[r2SCAN on r2SCAN+rVV10 geometries] Si(111), with one H on each top Si atom, surface Si atom (bonded to 3 Si, and to C of the adsorbate; 0.1 Å below the adsorbate-free surface's top heavy atom) beside reacted CF2 (turned into CHF2 (with H from the slab, on Si)), coverage 0.87 per nm² (remark: other products may be lower): net Bader charge of the silicon atom in the ground state = 0.52 e, q_Bader(Si) with the core hole (hole charge included) = -0.78 e
[ωB97X-D3(BJ)] addition channel of the gas-phase WOF₄ + SiH₄ reaction leading to W(SiH₃)(OH)F₄: partial charge on the product's tungsten atom (Hirshfeld scheme) = 0.79 e
[PBE0-D3(BJ)//ωB97X-D3(BJ)] gas-phase dissociative electron attachment e⁻ + GaMe(OH) → GaMe + OH⁻ (remark: not checked against measurements): thermodynamic threshold energy at 0 K = 1.31 eV
[PBE0-D3(BJ)] the gas-phase reaction Mo(O)HBr2 → MoOBr + HBr: transition-state imaginary wavenumber (magnitude) = 856 cm-1, Mo-H distance of the breaking bond at the TS = 2.687 Å, Mo-Br distance of the breaking bond at the TS = 2.526 Å, forming Br-H bond length in the transition state = 1.476 Å
[transition-state theory on r2SCAN+rVV10] bare Si(001)-2×1 surface, reaction SiH4(g) → SiH3* + H* (dissociative adsorption; SiH3 goes to the Si atom and H to the Ga atom) at the two atoms of one dimer (bare Si and bare Ga), 2.36 nm² surface cell (remark: this method missed its lab check on barriers; a lower path may exist): log10 of the rate constant in s⁻¹ from the adsorbed state at 800 °C = 9.4, log10 of the rate constant in s⁻¹ from the adsorbed state at 1000 °C = 9.9
[PBE0-D3(BJ)//ωB97X-D3(BJ)] gas-phase dissociation BMeI2 → BMeI + I (remark: not checked against measurements): ΔE_diss(0 K) = 3.50 eV
[HSE06 on r2SCAN geometries] amorphous In-Ga-Zn oxide (In:Ga:Zn = 4:1:1), O atom (bonded to 3 In and 1 Zn; 3.65 Å from the defect) at an O vacancy holding one H (charge -1; as H on metal; the missing O was bonded to 3 In and 1 Ga; nearest metals In at 1.6 Å, In at 1.7 Å, In at 2.5 Å, In at 3.3 Å and In at 3.4 Å) (remark: such values missed their lab check; a learned potential made the glass; it may ionize in a larger cell; metals trap two of the electrons, and in HSE06 such forms are almost never as stable as charge +1): C_Q (e²qQ/h) of ¹⁷O = 2.69 MHz
[RPBE//rev-vdW-DF2] SiCl3OC(CH3)(CHC(CH3)(O)) adsorbed on Ru/Si-terminated CsCl-type RuSi(110) (remark: the same calculation in rev-vdW-DF2 missed its lab check; a lower, chelated state may have been missed): chemisorption or physisorption energy (negative if bound) = 0.77 eV, formation energy relative to CH₄(g), H₂O(g), SiH₄(g), HCl(g) and H₂(g) = 4.81 eV
[r2SCAN-D4//ωB97X-D3(BJ)] the gas-phase dissociative electron attachment e⁻ + WClBr4 → WClBr3 + Br⁻ (remark: not checked against measurements): thermodynamic threshold energy at 0 K = -1.11 eV
[DD-PBE0 on HSE06 geometries] cubic In₂O₃, point defect N_O, charge 0, spin 1/2, about C1 symmetry, nucleus: In with 1 N at 2.13 Å and 5 O at 2.17 to 2.25 Å, 2.13 Å from the atom with the most spin: quadrupolar coupling constant CQ of ¹¹⁵In = -200 MHz, net spin within the atom's Voronoi cell = -0.006 electrons
[RPBE//r2SCAN+rVV10] clean Si(001)-(2×1) with one Sn substituted at the closest like top-layer site that is not bonded to the reaction site, reaction SiH3CH3(g) → SiH2CH3* + H* (dissociative adsorption) at the two atoms of one dimer (bare Si and bare Si), 2.36 nm² surface cell (remark: not checked against measurements): binding energy before reaction (negative if bound) = -0.05 eV, product energy referenced to the separated reactants = -1.60 eV
[HSE06 ΔSCF on r2SCAN+rVV10 geometries] low-cristobalite SiO₂ (101) facet terminated by single silanols at 4.9/nm², Si atom (in C5H13OSi; bonded to O and 2 C, and to O of the surface) of the adsorbed product of the step O-SiMe2(NMe2)* + iPrOH → O-SiMe2(OiPr)* + HNMe2 (earlier: SiMe2(NMe2)2 binds at O-H and loses NMe2 as HNMe2), adsorption density 0.61 nm⁻² (remark: its lab check passed, but had no case like this; the product may have lower forms): Si 2p3/2 XPS binding energy referred to the vacuum level of the surface before adsorption and calibrated to a single measured peak = 107.60 eV, ΔEB(Si 2p3/2) relative to the substrate line = -1.09 eV
[scalar-relativistic MP2] isolated neutral Ne–As diatomic system, lowest state found, impact parameter b = 0, vs. Ecm (remark: not checked against measurements): minimum interatomic separation R_min in a collision at 1 eV = 2.211 Å, minimum interatomic separation R_min in a collision at 3 eV = 1.850 Å, minimum interatomic separation R_min in a collision at 10 eV = 1.389 Å, minimum interatomic separation R_min in a collision at 30 eV = 1.116 Å, minimum interatomic separation R_min in a collision at 100 eV = 0.868 Å, minimum interatomic separation R_min in a collision at 300 eV = 0.654 Å
[dielectric-dependent range-separated hybrid r2SCAN] intralayer Se_i in freestanding 1L-WSe₂ (2H, biaxial strain ε = +2%): stable defect charge q (EF = midgap) = 0.00 e, q_max (stable charge states) = 2 e, minimum stable charge state = -1 e
[DFT (r2SCAN)] amorphous In-Ga oxide (In:Ga = 1:2), O atom (bonded to 1 In and 2 Ga at 1.87 to 2.10 Å), defect-free, quenched sample 2 (remark: such values missed their lab check; a learned potential made the glass): C_Q (e²qQ/h) of ¹⁷O = 5.14 MHz, asymmetry ηQ of the quadrupole coupling tensor = 0.44
[a collision-limit estimate on ωB97M-V//PBE0-D3(BJ)] gas-phase reaction Ti(tBu)(NMe2)3 → Ti(NMe2)3 + tBu (remark: not checked against measurements; unsure, as CCSD(T) disagrees): log10 of the upper limit to the high-pressure-limit rate constant (s⁻¹) at 200 °C = -3.1, log10 of the upper limit to the high-pressure-limit rate constant (s⁻¹) at 300 °C = 1.0, log10 of the upper limit to the high-pressure-limit rate constant (s⁻¹) at 400 °C = 3.8
[transition-state theory on rev-vdW-DF2//r2SCAN+rVV10] a-Al₂O₃ with an OH site density of 7.2 sites/nm², reaction O-H* + MoCl5 → O-MoCl4* + HCl at a full inhibitor layer of 1,3-diisopropylimidazol-2-ylidene (bound by IiPr → IiPr*; 0.9 per nm²), surface cell area 1.11 nm², p = 10 Pa (remark: not checked against measurements; one patch of a glass that a learned potential made; the slab has a lower form; with estimated vibrations): activation energy for reaction out of the adsorbed state from the Arrhenius equation at 400 °C = 0.53 eV, base-10 logarithm of the unimolecular rate constant from the adsorbed state in s⁻¹ at 400 °C = 9.2, log10 of the rate constant of the reverse reaction in s⁻¹ at 400 °C = 6.5, log10 γ (γ = reaction probability per collision) at 400 °C = 0.0
[r2SCAN+rVV10] W(110) with a (2×1) overlayer of 0.5 ML O in threefold hollow sites, reaction H2 → H* + H* (with one H going to the surface's O), 1.13 nm² supercell (remark: this method missed its lab check on barriers; a lower path may exist): activation barrier from the adsorbed state = 0.89 eV, ΔE‡ relative to the separated reactants = 0.83 eV
[DFT (LDA)] t-ZrO₂:Mg (P42/nmc) with 3.12% Mg on the cation sublattice and 1.56% charge-compensating V_O on the O sublattice, coherent with the (111) plane of the polar phase at +1% biaxial strain, in its own most stable orientation, one SQS supercell (Zr₃₁MgO₆₃) (remark: not checked against measurements): minimum pseudocubic lattice parameter = 5.051 Å, intermediate edge length of the pseudocubic cell = 5.052 Å, pseudocubic long-axis length = 5.135 Å
[r2SCAN ΔSCF] amorphous Ga-Zn oxide (Ga:Zn = 1:5), Zn atom (with a share of the trapped electrons; neighbours O at 2.02, 2.06 and 2.17 Å; nearest metal Zn at 2.51 Å; 3.29 Å from the defect) at an O vacancy holding one H (charge -1; as H on metal; the missing O was bonded to 4 Zn; nearest metals Zn at 1.8 Å, Zn at 1.8 Å, Zn at 2.2 Å, Zn at 2.7 Å and Zn at 3.3 Å) (remark: not checked against measurements; a learned potential made the glass; metals trap two of the electrons, and in HSE06 such forms are almost never as stable as charge +1; without the cell's charged background, about 0.2 eV higher per unit of positive charge): Zn 2p BE shift vs. mean Zn BE of the defect-free film = -0.10 eV
[rev-vdW-DF2] substitutional Ta impurity at a lattice site 1.8 Å beneath the (100) surface of Ir (remark: this method missed its lab check on pure metals; the real surface reconstructs, unlike this one): Ta_Ir defect formation energy with chemical potentials from solid Ta and solid Ir = -2.43 eV, seg. energy (ref. like site at depth 3.8 Å, negative favors this site) = -0.51 eV
[transition-state theory on optB88-vdW//r2SCAN+rVV10] clean Cu(111), bis(ethylcyclopentadienyl)ruthenium adsorbed on a full inhibitor layer of iodoethane (bound by EtI → C2H5* + I*; 2.7 per nm²), 1.48 nm² supercell (remark: not checked against measurements; with estimated vibrations): Arrhenius desorption activation energy of the intact molecule at 250 °C = 0.77 eV, log10[k_des,mol (s⁻¹)] at 150 °C = 9.1, log10[k_des,mol (s⁻¹)] at 250 °C = 10.9, log10[k_des,mol (s⁻¹)] at 350 °C = 12.0
[r2SCAN+rVV10] monoclinic (P21/c) ZrO2 with Si on 6.25% of the cation sites, clamped to the polar phase's (111) plane at +3% biaxial strain, in its own lowest orientation, one quasi-random Zr30Si2O64 cell (remark: not checked against measurements): minimum pseudocubic lattice parameter = 5.002 Å, intermediate edge length of the pseudocubic cell = 5.198 Å, pseudocubic long-axis length = 5.300 Å
[hybrid DFT (HSE06)] antiferrodistortive SrTiO₃, point defect V_Ti, charge -3, spin 1/2, about C1 symmetry, nucleus: Sr with 12 O at 2.44 to 2.97 Å, 2.44 Å from the atom with the most spin, mean of 2 alike (remark: this charge is never the stable one; some of the distortion may be the host's own): ⁸⁷Sr quadrupolar coupling constant CQ = -30.2 MHz, asymmetry of the EFG tensor = 0.73, net spin within the atom's Voronoi cell = -0.004 electrons, s-projected spin magnetization within the atom's PAW sphere = -0.002 electrons, d-orbital spin population in the atom's PAW sphere = -0.004 electrons
[scalar-relativistic CCSD(T)] isolated neutral Cl–Zn diatomic system, lowest electronic state found, classical scattering, repulsive part of the potential, vs. center-of-mass energy (remark: not checked against measurements): σMT(E = 100 eV) = 3.19 Å², σMT(E = 300 eV) = 1.87 Å², σMT(E = 1000 eV) = 0.986 Å², σMT(E = 3000 eV) = 0.471 Å²
[r2SCAN ΔSCF on r2SCAN+rVV10 geometries] bare (0001) β-Si₃N₄, C atom (bonded to 3 H and Al) of intact adsorbed AlMe2Cl, adsorption density 0.67 nm⁻² (remark: its lab check passed, but had no case like this; the surface is metastable, as it has a lower form; at best metastable, as a reacted form is lower): C 1s XPS binding energy referred to the vacuum level of the surface before adsorption and calibrated to a single measured peak = 290.13 eV
[RPBE + defect scattering theory] hexagonal NbSi₂ (No. 180), point defect P_Si (remark: not checked against measurements): Δρ0,avg/c in the dilute limit = 4.38 μΩ cm per at.%
[r2SCAN+rVV10] clean Mo(110), reaction NH2* → NH* + H* (ligand's decomposition on a metal; following NH3 → NH2* + H), 1.12 nm² surface cell: ΔE‡ = 0.51 eV, reverse barrier height Eb,rev = 1.47 eV
[r2SCAN + T-matrix and Boltzmann transport] rhombohedral ZnInGaO₄ (No. 160), vanadium at the Zn position, ordered cell, defect charge +3, defect density 1e20 cm⁻³, scattering by free carriers not included (remark: this method missed its lab check on dopants that give free carriers; the defect's scattering is probably a little low; the real, disordered material conducts heat much less well): average defect scattering rate of 0.5 THz phonons from the force-constant difference alone = 0.13 ns⁻¹, average defect scattering rate of 1 THz phonons from the force-constant difference alone = 2.4 ns⁻¹, average defect scattering rate of 1.5 THz phonons from the force-constant difference alone = 20 ns⁻¹, average defect scattering rate of 2 THz phonons from the force-constant difference alone = 200 ns⁻¹, average defect scattering rate of 3 THz phonons from the force-constant difference alone = 85 ns⁻¹, average defect scattering rate of 4 THz phonons from the force-constant difference alone = 120 ns⁻¹
[DFT (r2SCAN)] amorphous InZnO_x (In/Zn = 1/1), In atom (bonded to 6 O; 3.85 Å from the defect) at interstitial H (charge -1; as a hydroxyl; nearest metals Zn at 2.3 Å, In at 2.5 Å, In at 2.6 Å, In at 2.8 Å and In at 2.8 Å) (remark: not checked against measurements; a learned potential made the glass; metals trap two of the electrons, and in HSE06 such forms are almost never as stable as charge +1; includes a lasting rearrangement of the glass; without the cell's charged background, about 0.2 eV higher per unit of positive charge; with the core hole its sign may differ): In 1s binding energy shift in the initial-state approximation, relative to the In mean in the pristine film = -0.10 eV, In 1s BE shift (initial state only, same atom, defective minus pristine) = -0.15 eV
[RPBE on rescaled r2SCAN geometries] cubic Nb (No. 229), O trapped at a vacancy, equilibrated vacancies, P_H₂O = P_H₂ = 1 bar, provided no compound phase forms (remark: not checked against measurements): log₁₀ solubility of O (O/host atomic ratio) at 100 °C = -10.0, log₁₀ solubility of O (O/host atomic ratio) at 400 °C = -6.1, log₁₀ solubility of O (O/host atomic ratio) at 800 °C = -4.1
[hybrid DFT (HSE06)] shandite Ni₃Pb₂S₂, at the r2SCAN equilibrium geometry: vF (Fermi-surface average) = 5.93 ×10⁵ m/s